First-principles data

At the r2SCAN0 level, B1 MgS shows a calculated direct band gap of 5.997 eV.
According to GGA-PBE, GeHf2O6 [C222] has a cell parameter a of 6.039 Å, a cell parameter along the b axis of 10.12 Å, a c of 6.531 Å, a ρ of 4.372 g/cm^3, a mean nearest-neighbour (NN) spacing of 1.840 Å and a distance from germanium to the closest atom in its first coordination shell of 1.756 Å.